DFT results

B2O6ScY (No. 148), (0001) in-plane biaxial strain of +3%, no out-of-plane cell relaxation by r2SCAN => directionally averaged hole effective mass (harmonic mean) 1.820 m_0, elastic strain energy 22.90 meV/atom, average of the two in-plane principal stresses (tension taken as positive) 11.54 GPa
Ga5AlP6 (C222), +2.4% biaxial strain in the (001) plane by GLLB-SC => directionally averaged hole effective mass (harmonic mean) 0.269 m_0
BaCO3 (Pnma) by SCAN => directionally averaged hole effective mass (harmonic mean) 2.376 m_0
ordered Sn0.25Si0.75O2 (No. 156) by AM05 => directionally averaged hole effective mass (harmonic mean) 1.958 m_0
Al3As5In3P (No. 156), (0001) biaxial strain, ε = +1.5% by LDA => directionally averaged hole effective mass (harmonic mean) 0.115 m_0, elastic strain energy 4.734 meV/atom, average of the two in-plane principal stresses (tension taken as positive) 2.055 GPa
magnesite (magnesium carbonate), (11-20) biaxial strain, ε = +1.5% by PBE (remark: doubtful) => directionally averaged hole effective mass (harmonic mean) 3.023 m_0
Al2As3Ga4P3 (No. 1), under uniaxial strain of -3% in the [010] direction, other dimensions fixed by PBEsol => directionally averaged hole effective mass (harmonic mean) 0.205 m_0, elastic strain energy 9.185 meV/atom, uniaxial stress (tension positive) -4.651 GPa
HfCl4 (hafnium(IV) chloride) (No. 13) by PBE+D3(BJ) (remark: doubtful) => directionally averaged hole effective mass (harmonic mean) 1.786 m_0
ordered WS1.25Se0.75 (No. 156), (0001) biaxial strain, ε = -2% by LDA => directionally averaged hole effective mass (harmonic mean) 1.015 m_0
Ge2O6SnZr (No. 160) by LAK => directionally averaged hole effective mass (harmonic mean) 2.170 m_0
ordered Ge0.5Si0.5O2 (No. 150), (0001) biaxial strain, ε = -1% by r2SCAN (remark: doubtful) => directionally averaged hole effective mass (harmonic mean) 2.171 m_0
ScCu2AlO4 (C2/m), +0.5% biaxial strain in the (001) plane by PBEsol (remark: doubtful) => directionally averaged hole effective mass (harmonic mean) 5.186 m_0
ordered Na0.75Li0.25S (No. 164) by LDA (remark: doubtful) => directionally averaged hole effective mass (harmonic mean) 1.274 m_0
LaYO3 (P3m1), +0.75% uniaxial strain along [0001] by PBE (remark: doubtful) => directionally averaged hole effective mass (harmonic mean) 1.172 m_0
ordered KTa0.5Nb0.5O3 (No. 123), at a pressure of 4 GPa by PBEsol (remark: doubtful) => directionally averaged hole effective mass (harmonic mean) 1.426 m_0
Ca2IP (No. 166), +1.2% [11-20] uniaxial strain by GLLB-SC => directionally averaged hole effective mass (harmonic mean) 0.866 m_0